Simulation summary

Compound & Method & Remark & Cahill minimum lattice thermal conductivity at room temperature [W m-1 K-1] & High-T Cahill-Watson-Pohl minimum thermal conductivity [W m-1 K-1] & Longitudinal sound velocity [km/s] & Shear wave velocity [km/s] \\
\hline
a-Hf25Si8.3O66.7 & r²SCAN+rVV10 & a learned potential made the glass & 0.92 & 1.0 & 4.87 & 2.58 \\